Simulation summary

compound, space group, functional, stiffness coefficient c46 [GPa]
Cu2Ba2S3, "C2/m, No. 12", r²SCAN+rVV10, 0.0